First-principles data

Calculations on the (010) facet of In$_4$AlAsSb$_4$ [Imm2] (9.0-Å-thick slab) with r²SCAN yield a calculated band-gap energy of 0.92 eV.
Calculations on a (110)-oriented film of PtAu$_3$ (approx. thickness: 8 Å, orientation: {100} (parent cubic basis), substitution: Cu for outermost Au) with r²SCAN yield an E$_{vac}$ − E$_F$ of 4.67 eV.
With HSE06+D3(BJ), we obtain for Cl substituting for F (next to 1 Au) in CuAuF5 [C2/c] (1 in 20) (remark: doubtful: it includes the strain energy of another functional's geometry) an energy of substitution of 1.08 eV.
With mBEEF, we obtain for a neutral Y vacancy in Y3RuGa3Ge2 [P31m] (27-atom cell, from the pure elements) (remark: doubtful: it includes the strain energy of another functional's geometry) an E$_{form}$ of 3.62 eV.
With GGA-PBEsol, we obtain for Np4As3P [Im-3m] a net spin moment of 1.95 Bohr magnetons per atom.
Calculations on the (100) facet of FeCoSn$_4$ [I422] (9.5-Å-thick slab) with GGA-PBEsol yield a calculated band-gap energy of 0.00 eV.
With PBEsol+U, we obtain for the (010) facet of Cr$_2$O$_3$ [Immm] (5.8-Å-thick slab) (remark: not the ground state) a largest on-site spin moment of 2.951 μ_B.
Calculations on Y substituting for Sc in ScSH [P-6m2] (1 in 8) with HSE06 yield a calculated width of the largest electronic gap close to E$_F$ of 1.879 eV and a calculated HOMO-LUMO energy gap ΔE$_{HL}$ of 1.879 eV.
With HSEsol, we obtain for the (001) facet of CaAuGa [C2/m] (10.7-Å-thick slab) (remark: doubtful: it includes the strain energy of another functional's geometry) a surface energy of 0.68 J/m2.
With LDA, we obtain for the (11$\bar{2}$0) facet of Cd$_2$STe [R3m] (8.7-Å-thick slab) a calculated band-gap energy of 1.26 eV.
With r²SCAN+D3(BJ), we obtain for the (11$\bar{2}$0) facet of K$_2$CuIrH$_6$ [P$\bar{3}$m1] (5.6-Å-thick slab) an E$_{vac}$ − E$_{CBM}$ of 1.25 eV.
Calculations on Sn on the Al site (next to 2 Ni and 6 Ru) in Ru$_6$NiAl$_7$ [R$\bar{3}$] (1 out of 14) with HSE06 yield a DOS within ~0.4 eV of E$_F$ of 0.352 states/eV per atom.